First-principles data

When B on C's site next to B on Si's site in 3C-SiC in F-43m (3C polytype, charge -1, spin 1/2, about C3v symmetry, nucleus: Si with 3 C at 1.89 to 1.92 Å and 1 B at 1.93 Å, 1.93 Å from the atom with the most spin, mean of 3 alike) is calculated with r²SCAN on HSE06 geometries, the N↑ − N↓ in the atom's Voronoi cell is 0.011 electrons.
We ran DD-PBE0 on HSE06 geometries on the (Nb_Hf–O_i) defect complex in baddeleyite-type HfO2 (charge 0, spin 1/2, about C1 symmetry, nucleus: Nb with 7 O at 1.93 to 2.33 Å, part of the defect, 3.66 Å from the atom with the most spin) (remark: this charge is never the stable one) and found that its N↑ − N↓ in the atom's Voronoi cell is -0.001 electrons.